DFT results

* (101)-oriented α-cristobalite SiO2 with a single-silanol surface concentration of 4.9 × 10¹⁴ cm⁻², surface O atom (bonded to H and Si, and to Hf of the adsorbate; 0.3 Å below the adsorbate-free surface's top heavy atom; one of 2 alike) beside intact adsorbed Hf(OMe)4, surface coverage 0.61 nm⁻²: HSE06 ΔSCF on r2SCAN+rVV10 geometries (remark: its lab check passed, but had no case like this) core-level O 1s binding energy (from the vacuum level of the adsorbate-free surface, calibrated to one measured line) 539.20 eV, core-level O 1s binding-energy shift (relative to the substrate's own line) 1.25 eV